Calculated properties

Ca5In2N4 (Cmce) was studied in HSE06 hybrid DFT, where its theoretical energy gap equals 0.0 eV.
PdNiY2O6 (C2/m) was studied in HSE06 hybrid DFT, where its theoretical energy gap equals 2.9 eV.
HgOs2F11 (C2/m) was studied in r2SCAN meta-GGA, where its theoretical energy gap equals 0.8 eV.
ScCoSr2PO3 (P4/nmm) was studied in r2SCAN meta-GGA, where its theoretical energy gap equals 0.0 eV.